one bromine atom introduced into the amorphous TiSi structure, in one cell, at the most stable site, with nearby atoms Ti 2.49, Ti 2.51, Ti 2.55, Ti 2.60, Ti 2.68 Å away by r2SCAN (remark: a most stable site has a host atom moved to another place, and a lower one may have been missed; a learned potential made the glass) -> Bader charge Q_B of bromine -0.84 e, estimated partial volume per Br atom 21.7 Å^3, maximum host-atom displacement (Si atom) 1.98 Å
hydroxylated anatase TiO2(001), with 4.7 terminal OH per nm², Br atom (bonded to Hf, and to Ti of the surface; one of 4 alike) of intact adsorbed HfBr4, coverage 0.78 per nm² by r2SCAN on r2SCAN+rVV10 geometries (remark: the real surface's full reconstruction is left out) -> ground-state Bader charge of Br -0.59 e, QTAIM charge of Br in the presence of the core hole, including the hole's charge 0.07 e, core-hole-induced increase in the adsorbate's Bader electron count (overestimates CT) 0.30, max–min spread in initial-state Br 3d5/2 chemical shifts among like atoms 0.22 eV